TiIrCu [I4mm]
functional: r²SCAN-L
average volume per atom: 14.1 A^3/atom

PdSbAs [Pmn2<sub>1</sub>], +1.6% biaxial strain in the (001) plane, other dimensions held
functional: r²SCAN-L
electronic density of states near the Fermi level (within about 0.2 eV): 0.416 states/eV per atom
elastic strain energy: 7.146 meV/atom
average in-plane stress (tensile positive): 3.209 GPa